oxidation of the Si-Si bond in the SiH3-SiH3 cluster (a model for silicon) by the HO2⁻ anion in aqueous medium, 6 further explicit waters, etchant at 1 mol/L, multistep oxidation by r2SCAN-D4/SMD//B3LYP-D4 (remark: this method missed its lab check) -> Gibbs energy of the reactant complex relative to the separated reactants (25 °C) 20.1 kJ/mol, Gibbs energy of the first transition state relative to the separated reactants (Si-O forms, 25 °C) 35.6 kJ/mol, Gibbs energy of the intermediate relative to the separated reactants (with the bond whole, 25 °C) 26.4 kJ/mol, Gibbs energy of the second transition state relative to the separated reactants (Si-O forms, Si-Si breaks and O-O breaks, 25 °C) 26.9 kJ/mol, Gibbs energy of the product complex relative to the separated reactants (25 °C) -489.3 kJ/mol